Simulation summary

r²SCAN+rVV10 gives KCu₃S₂ in Fd3̄m, No. 227 a ρ of 3.98 g/cc, a ΔE vs. competing phases of 83 meV atom⁻¹ and an E_coh of 3.75 eV per atom. As measured, KCu3S2 (CsAg3S2 type, C2/m) has a density of 4.46 g/cm³ (X-ray density, X-ray diffraction).